Simulation summary

We ran HSE06@PBE on Mo3 Se2 Te6 W1 in P3m1 (uniaxially strained by -1.5% along [0001]) and found that its calculated smallest direct gap is 1.328 eV.
We ran PBEsol on Al2 B2 Ba1 O7 in R32 (+3% isotropic strain within the (0001) plane) and found that its static permittivity is 7.0.
We ran PBEsol on a free-standing 2D crystal of tungsten molybdenum selenide WMoSe₄ (-0.5% in-plane biaxial strain) and found that its hole mass (harmonic mean over directions) is 0.545 m_e, its energy relative to the unstrained cell is 0.873 meV/atom and its mean in-plane stress, positive in tension is -0.755 N/m.
We ran LDA on the Zn-Pb compound ZnPb₂ in I4/mcm (at the lattice parameters of ZnIn₂) and found that its calculated band gap is 0.00 eV.
When C5 N1 Zr6 in P-3m1 is calculated with PW91, the density of states within about 0.4 eV of the Fermi level is 0.173 states/eV per atom.
We ran optB88-vdW on the tantalum tungsten molybdenum selenide TaWMo₂Se₈ in Pmm2 (-1.2% isotropic strain within the (010) plane) (remark: doubtful) and found that its density of states within about 0.4 eV of the Fermi level is 0.282 states/eV per atom.
We ran PBE+D3(BJ) on TaNbS2Te2 in P-6m2 and found that its volume is 21.0 Å³ per atom.
We ran PBEsol on a sheet of ZrTiSeS3O2 (+1% biaxial strain in its plane) and found that its mean distance to the nearest neighbour is 2.064 Å, its height between the outermost atoms is 6.055 Å, its shortest distance from O to its first shell of neighbours is 1.730 Å and its longest distance from O to its first shell of neighbours is 1.859 Å.